DFT results

Crystal & Space group & Theory & Magnetic moment per atom [Bohr magnetons per atom] \\
\hline
CaHf7C4N4 & R3m & LDA & 0.00 \\